DFT results

| crystal | system | functional | remark | result |
|---|---|---|---|---|
| pristine (101) facet of anatase TiO2 | O atom (bonded to C, and to Ti of the surface) of intact adsorbed HCOOH, coverage 0.86 per nm² | r2SCAN ΔSCF on r2SCAN+rVV10 geometries | - | core-level O 1s binding energy (from the vacuum level of the adsorbate-free surface, calibrated to one measured line) 538.29 eV; core-level O 1s binding-energy shift (relative to the substrate's own line) 2.71 eV; initial-state part of the O 1s shift (relative to the substrate's own line) 0.76 eV; final-state (screening) part of the O 1s shift (relative to the substrate's own line) 1.95 eV |
| hydroxylated α-Al2O3(0001) termination with 15.3 μ-OH/nm² | surface O atom (bonded to H and 2 Al, and to Sn of the adsorbate; donating 2 H bonds to O; 0.1 Å above the adsorbate-free surface's top heavy atom) beside reacted SnF4 (split into F3HOSn (with OH from the slab, on O) and F (on Al)), coverage 0.73 per nm² | PBEsol ΔSCF on r2SCAN+rVV10 geometries | its lab check passed, but had no case like this; other products may be lower | core-level O 1s binding energy (from the vacuum level of the adsorbate-free surface, calibrated to one measured line) 536.89 eV; core-level O 1s binding-energy shift (relative to the substrate's own line) 2.55 eV |
| hydroxylated monoclinic HfO2(001), with 7.6 bridging OH per nm² | O atom (in C5H7O2; bonded to C, and to Hf of the surface) of reacted acetylacetone (enol) (split into C5H7O2 (on Hf) and H (on O)), coverage 0.95 per nm² | PBEsol ΔSCF on r2SCAN+rVV10 geometries | its lab check passed, but had no case like this; other products may be lower | core-level O 1s binding energy (from the vacuum level of the adsorbate-free surface, calibrated to one measured line) 536.47 eV; core-level O 1s binding-energy shift (relative to the substrate's own line) 1.07 eV |
| bare TiN(100) | O atom (bonded to C, and to Ti of the surface) of intact adsorbed benzaldehyde, coverage 0.86 per nm² | RPBE ΔSCF on r2SCAN+rVV10 geometries | its lab check passed, but had no case like this | core-level O 1s binding energy (from the Fermi level, calibrated to one measured line) 530.98 eV |
| sandwich of non-crystalline Ta2O5 between TiN(001) slabs (oxygen content raised by 5.2 atoms per nm²) | O atom (bonded to 2 Ta at 1.92 to 2.08 Å and 1 Ti at 2.59 Å; 2.4 Å into the amorphous Ta2O5 from the electrode's outer plane) in a stack | LAK ΔSCF on r2SCAN geometries | atoms' shifts narrowly missed their lab check; one small model of the interface; the oxide's binding energies are probably too high | core-level O 1s binding energy (from the Fermi level, calibrated to one measured line) 530.62 eV |
| clean (110) surface of molybdenum | O atom (in CO; bonded to C, and to 2 Mo of the surface; one of 2 alike) of the adsorbed product of the step Co(C5H5)(CO)* → Co(C5H5)* + CO* (earlier: CoCp(CO)2 dissociates at its bond to CO), coverage 0.89 per nm² | RPBE ΔSCF on r2SCAN+rVV10 geometries | its lab check passed, but had no case like this; the product may have lower forms | core-level O 1s binding energy (from the Fermi level, calibrated to one measured line) 531.62 eV |
| gaseous pentaethoxotantalum (Ta(OEt)5) | O atom (bonded to C and Ta; one of 5 alike), isolated molecule | RPBE ΔSCF on r2SCAN+rVV10 geometries | its lab check passed, but lacked some of these elements | core-level O 1s binding energy (from the vacuum level, calibrated to one measured line) 536.55 eV; core-level O 1s binding-energy shift (relative to O bonded to 2 H in gaseous H2O) -3.35 eV |
| sandwich of non-crystalline HfO2 between TiN(001) slabs (oxygen content raised by 5.2 atoms per nm²) | O atom (bonded to 1 Si at 1.66 Å and 2 Hf at 2.09 to 2.17 Å; bonded to the added Si; 3.9 Å into the amorphous HfO2 from the electrode's outer plane) at Si on Hf's site (3.1 Å into the amorphous HfO2 from the electrode's outer plane) in a stack | LAK ΔSCF on r2SCAN geometries | atoms' shifts narrowly missed their lab check; one small model of the interface; the stack has a lower, rebuilt form; the oxide's binding energies are probably too high | core-level O 1s binding energy (from the Fermi level, calibrated to one measured line) 530.38 eV |
| pair of Pt(111) electrodes separated by amorphous SiO2 | O atom (bonded to 2 Si at 1.62 to 1.64 Å with an angle of 132°; 3.7 Å into the amorphous SiO2 from the electrode's outer plane) in a stack | LAK ΔSCF on r2SCAN geometries | atoms' shifts narrowly missed their lab check; one small model of the interface; the stack has a lower, rebuilt form; the oxide's binding energies are probably too high | core-level O 1s binding energy (from the Fermi level, calibrated to one measured line) 531.81 eV |
| amorphous SiO2 with 4.1 OH per nm² | surface O atom (bonded to Si, and to Xe of the adsorbate; accepting an H bond from O; 0.7 Å below the adsorbate-free surface's top heavy atom) beside reacted XeF2 (split into FXe (on O) and F (on Si)), coverage 0.69 per nm² | HSE06 ΔSCF on r2SCAN+rVV10 geometries | its lab check passed, but had no case like this; one small patch, and a learned potential made the glass; the surface is metastable, as it has a lower form; other products may be lower | core-level O 1s binding energy (from the vacuum level of the adsorbate-free surface, calibrated to one measured line) 537.26 eV; core-level O 1s binding-energy shift (relative to the substrate's own line) -0.91 eV |
| clean (110) surface of NiAl | O atom (in OS; bonded to S, and to Al of the surface) of reacted SOCl2 (split into OS (on Al and Ni) and 2 × Cl (on Al and Ni)), coverage 1.08 per nm² | RPBE ΔSCF on r2SCAN+rVV10 geometries | its lab check passed, but had no case like this; other products may be lower | core-level O 1s binding energy (from the Fermi level, calibrated to one measured line) 529.97 eV |
| bare h-La2O3(0001) | surface O atom (bonded to 4 La; 0.8 Å below the adsorbate-free surface's top heavy atom; one of 3 alike) beside the adsorbed product of the step HfCl4 → HfCl3* + Cl*, coverage 0.83 per nm² | HSE06 ΔSCF on r2SCAN+rVV10 geometries | its lab check passed, but had no case like this; the product may have lower forms; a little less sure, as it converged slowly | core-level O 1s binding energy (from the vacuum level of the adsorbate-free surface, calibrated to one measured line) 533.04 eV |
| a-La2O3-coated a-HfO2 | mean line of the regular O atoms inside the amorphous La2O3 in a stack | r2SCAN ΔSCF on HSE06 geometries | one small model of the interface | core-level O 1s binding energy (from the valence band maximum of amorphous La2O3, calibrated to one measured line) 527.40 eV |
| GaN(0001), with OH on three in four of the top Ga atoms and H2O on the rest | surface O atom (bonded to H and Ga, and to Hf of the adsorbate; donating an H bond to O; level with the adsorbate-free surface's top heavy atom; one of 3 alike) beside the adsorbed product of the step O-H* + HfCl4 → O-HfCl3* + HCl, coverage 0.95 per nm² | r2SCAN ΔSCF on r2SCAN+rVV10 geometries | its lab check passed, but had no case like this; the slab has an unscreened polarization field; the surface is metastable, as it has a lower form; the slab's own field lowers the top's lines by roughly 0.2 eV against the substrate's; the product may have lower forms | core-level O 1s binding energy (from the vacuum level of the adsorbate-free surface, calibrated to one measured line) 536.80 eV |
| clean (0001) surface of ruthenium | O atom (in CO; bonded to C) of the adsorbed product of the step Ru(dmbd)(CO)3 → Ru(dmbd)(CO)2* + CO* (dmbd = 2,3-dimethylbutadiene), coverage 0.99 per nm² | PBEsol ΔSCF on r2SCAN+rVV10 geometries | its lab check passed, but had no case like this; the product may have lower forms | core-level O 1s binding energy (from the Fermi level, calibrated to one measured line) 530.40 eV |
| bare CoSi2(111), ending in a Si-Co-Si trilayer | O atom (bonded to H and C, and to Si of the surface) of intact adsorbed MeOH, coverage 0.91 per nm² | r2SCAN ΔSCF on r2SCAN+rVV10 geometries | its lab check passed, but had no case like this | core-level O 1s binding energy (from the Fermi level, calibrated to one measured line) 534.23 eV |
| bare a-InGaZnO4 | surface O atom (bonded to Ga, and to Si of the adsorbate; 0.3 Å below the adsorbate-free surface's top heavy atom) beside reacted SiHCl3 (split into Cl2HSi (on O and Zn) and Cl (on Ga)), coverage 0.86 per nm² | PBEsol ΔSCF on r2SCAN+rVV10 geometries | its lab check passed, but had no case like this; one small patch, and a learned potential made the glass; other products may be lower | core-level O 1s binding energy (from the vacuum level of the adsorbate-free surface, calibrated to one measured line) 537.33 eV; core-level O 1s binding-energy shift (relative to the substrate's own line) 1.25 eV |
| clean (111) surface of iridium | O atom (in O2; bonded to O, and to 2 Ir of the surface) of reacted O3 (split into O2 (on Ir) and O (on Ir)), coverage 0.98 per nm² | PBEsol ΔSCF on r2SCAN+rVV10 geometries | other products may be lower | core-level O 1s binding energy (from the Fermi level, calibrated to one measured line) 531.59 eV |
| bare Cu(111) | O atom (in CO; bonded to C) of reacted W(CO)6 (split into C5O5W (on Cu) and CO (on Cu)), coverage 1.14 per nm² | PBEsol ΔSCF on r2SCAN+rVV10 geometries | its lab check passed, but had no case like this; other products may be lower | core-level O 1s binding energy (from the Fermi level, calibrated to one measured line) 531.44 eV |
| a-HfO2/a-SiO2 MIM structure (TiN(001) electrodes, added O dose of 1.7 × 10¹⁴ atoms/cm²) | O atom (bonded to 2 Hf at 1.91 to 1.97 Å with an angle of 135°; 4.7 Å into the amorphous HfO2 from the electrode's outer plane) in a stack | r2SCAN ΔSCF | atoms' shifts narrowly missed their lab check; one small model of the interface; the oxide's binding energies are probably too high | core-level O 1s binding energy (from the Fermi level, calibrated to one measured line) 530.92 eV |
| β-Si3N4(0001) slab terminated by 6.0 NH2 and 6.0 NH per square nanometer of surface | O atom (in C2H4O; bonded to C, and to Si of the surface; accepting an H bond from N) of reacted MeCHO (turned into C2H6NO (with NH2 from the slab, on Si)), coverage 0.67 per nm² | r2SCAN ΔSCF on r2SCAN+rVV10 geometries | its lab check passed, but had no case like this; other products may be lower | core-level O 1s binding energy (from the vacuum level of the adsorbate-free surface, calibrated to one measured line) 535.35 eV |
| Cl-terminated Si(100)-(2×1) (one Cl per dimer atom) | O atom (in C7H6O; bonded to C, and to Si of the surface) of reacted benzaldehyde (inserted into a surface Si-Si bond), coverage 0.85 per nm² | r2SCAN ΔSCF on r2SCAN+rVV10 geometries | its lab check passed, but had no case like this; other products may be lower | core-level O 1s binding energy (from the vacuum level of the adsorbate-free surface, calibrated to one measured line) 537.28 eV |
| sandwich of non-crystalline Al2O3 between TiN(001) slabs (oxygen content raised by 5.2 atoms per nm²) | O atom (bonded to 3 Al at 1.77 to 1.90 Å; 2.4 Å from the defect's centre; 4.1 Å into the amorphous Al2O3 from the electrode's outer plane) at an O vacancy (3.8 Å into the amorphous Al2O3 from the electrode's outer plane) in a stack | PBEsol ΔSCF on r2SCAN geometries | atoms' shifts narrowly missed their lab check; one small model of the interface; the stack has a lower, rebuilt form; the oxide's binding energies are probably too high | core-level O 1s binding energy (from the Fermi level, calibrated to one measured line) 531.66 eV |
| clean monoclinic ZrO2(-111) slab | surface O atom (bonded to 3 Zr, and to Hf of the adsorbate; 0.4 Å below the adsorbate-free surface's top heavy atom) beside intact adsorbed Hf(NMe2)4, coverage 0.75 per nm² | HSE06 ΔSCF on r2SCAN+rVV10 geometries | its lab check passed, but had no case like this | core-level O 1s binding energy (from the vacuum level of the adsorbate-free surface, calibrated to one measured line) 535.02 eV; core-level O 1s binding-energy shift (relative to the substrate's own line) -0.16 eV |